DFT results

Calculations on electrons in ZnH2C4O4 [C2/c] with r2SCAN with spin–orbit coupling yield a 600 K Seebeck coefficient when doped to 1e+18 carriers per cubic centimeter of -771 uV/K, a 600 K Seebeck coefficient when doped to 1e+19 carriers per cubic centimeter of -572 uV/K, a 600 K Seebeck coefficient when doped to 1e+20 carriers per cubic centimeter of -374 uV/K and a 600 K Seebeck coefficient when doped to 1e+21 carriers per cubic centimeter of -176 uV/K.
Calculations on orthorhombic F2NiO4 [Pca21] with r2SCAN+rVV10 (remark: without LO-TO splitting) yield a highest optical phonon frequency at Γ of 1528 cm⁻¹.